## CaAu2Zn5 [Immm], neutral C interstitial, 24-atom cell
DFT-PBEsol results
density of electronic states g(E) within roughly 0.4 eV on either side of the Fermi level: 0.335 states/eV per atom